Computed values

Calculations on In-site Zn paired with a missing O atom (Zn_In–v_O) in bixbyite indium oxide in Ia-3 (charge +1, on the In site with 6 O at 2.13 to 2.23 Å, atom: In with 5 O at 2.09 to 2.15 Å, 2.4 Å from the defect) with HSE06 ΔSCF on r2SCAN geometries (remark: such values missed their lab check, which had only other elements) yield an In 3d core-level shift relative to the same site in the perfect crystal of 0.88 eV and an In 3d XPS chemical shift vs. the mean of all indium sites in the defect-free crystal of 0.83 eV.